Computed values

Task: estimate the r2SCAN+rVV10 result for pseudomorphic Ru on Au(111) (2 monolayers).
Answer: work function Φ 4.67 eV, minimum first-layer–substrate Au distance 2.82 Å, net Bader charge per atom of the first layer 0.18 e, top-layer spin magnetic moment per atom (Hirshfeld, absolute value) 0.00 μB and d-band center (εd) of the topmost layer relative to EF -1.57 eV

Task: estimate the r2SCAN+rVV10 result for an inhibitor layer of butylsilane (bound by SiH3(nBu) → SiC4H11* + ½ H2) on clean (110) surface of tungsten (supercell area 1.48 nm², surface density 0.7 molecules per nm²).
Answer: work function Φ 4.36 eV

Q: What does rev-vdW-DF2 give for PF3-covered Ru/Si-terminated RuSi(110) in the CsCl structure (periodic surface cell of 0.97 square nanometres) (remark: at best metastable in rev-vdW-DF2; a forced packing, past saturation)?
A: The WF at 7.2 per nm² is 5.39 eV and the average QTAIM (Bader) charge per adsorbate at 7.2 nm⁻² is -0.05 e.

Q: What does rev-vdW-DF2 give for a layer of SiF adsorbed on the silicon-terminated (021) face of C49-TiSi2 (indexed with a < c < b) (periodic surface cell of 1.36 square nanometres)?
A: The WF at 11.1 per nm² is 6.20 eV and the average QTAIM (Bader) charge per adsorbate at 11.1 nm⁻² is -0.10 e.

Task: estimate the rev-vdW-DF2 result for an adlayer of Me-amd on Al/Ni-terminated NiAl(110) (1.64 nm² cell, Me-amd: N,N'-dimethylacetamidinate).
Answer: WF at 0.6 per nm² 4.04 eV, average QTAIM (Bader) charge per adsorbate at 0.6 nm⁻² -0.88 e, WF at 1.2 per nm² 3.49 eV, average QTAIM (Bader) charge per adsorbate at 1.2 nm⁻² -0.91 e, WF at 1.8 per nm² 3.06 eV and average QTAIM (Bader) charge per adsorbate at 1.8 nm⁻² -0.93 e

Task: estimate the rev-vdW-DF2//r2SCAN+rVV10 result for N/Cu(111) with 18.2 N atoms nm⁻² adsorbed on the originally clean surface (in-plane supercell area: 0.66 nm2) (remark: a rebuilt layer, which a real surface needn't reach; r2SCAN+rVV10 missed its lab check on level shifts).
Answer: work function Φ 5.02 eV and modification-induced work function change, ΔΦ -0.04 eV

Q: What does RPBE on rescaled r2SCAN geometries give for a freestanding 0.69 nm (110) film of PtAl in P2_13 (12-layer slab, Al-terminated on both sides, surface layer 0.65 Å above the next Al/Pt layer before relaxation) (remark: this method missed its lab check on elements' work functions)?
A: The work function is 4.50 eV.

Q: What does r2SCAN+rVV10 give for Re on Nb(100) in pseudomorphic registry (2 atomic layers)?
A: The work function Φ is 4.53 eV, the minimum first-layer–substrate Nb distance is 2.86 Å, the net Bader charge per atom of the first layer is -0.39 e, the top-layer spin magnetic moment per atom (Hirshfeld, absolute value) is 0.00 μB and the d-band center (εd) of the topmost layer relative to EF is -0.75 eV.

Q: What does RPBE on rescaled r2SCAN geometries give for a freestanding 4.01 nm (111) film of Al3Sc in Pm-3m (thickness of 17 atomic planes) (remark: this method missed its lab check on elements' work functions)?
A: The work function is 4.19 eV.

Q: What does r2SCAN+rVV10 give for W on Al(111) in pseudomorphic registry (coverage of 1 monolayer)?
A: The work function Φ is 5.79 eV, the minimum first-layer–substrate Al distance is 2.71 Å, the top-layer spin magnetic moment per atom (Hirshfeld, absolute value) is 0.00 μB and the d-band center (εd) of the topmost layer relative to EF is 0.16 eV.

Q: What does rev-vdW-DF2 give for an adlayer of CO on Ni-terminated δ-Ni2Si(100) (axes b < a < c) (1.05 nm² cell)?
A: The WF at 11.5 per nm² is 5.70 eV and the average QTAIM (Bader) charge per adsorbate at 11.5 nm⁻² is -0.20 e.

Task: estimate the rev-vdW-DF2 result for an adlayer of NH3 on Si-terminated PtSi(011) (axes b < a < c) (periodic surface cell of 1.58 square nanometres).
Answer: WF at 0.6 per nm² 4.27 eV, average QTAIM (Bader) charge per adsorbate at 0.6 nm⁻² 0.03 e, WF at 2.5 per nm² 2.59 eV, average QTAIM (Bader) charge per adsorbate at 2.5 nm⁻² -0.02 e, WF at 3.8 per nm² 2.03 eV and average QTAIM (Bader) charge per adsorbate at 3.8 nm⁻² -0.08 e